[r2SCAN] fcc magnesium: density = 1.78 g/cm³, cohesive energy = 1.69 eV/atom, states at Fermi level = 0.431 per eV per atom [measured: Mg (P63/mmc): density 1.74 g/cm³ (cast); Mg (hcp, P63/mmc): cohesive energy 1.52 eV per atom]